Calculated properties

| Compound | Symmetry | Theory | Percent change in lattice parameter a per 1% change in volume | Δb/b (%) per 1% ΔV/V | Δc/c_0 in percent at a ΔV/V_0 of 1% |
|---|---|---|---|---|---|
| SrCu(SeO3)2 | No. 15 | r2SCAN | 0.60 | 0.22 | 0.18 |
| FeN2 | No. 58 | r2SCAN | 0.25 | 0.28 | 0.47 |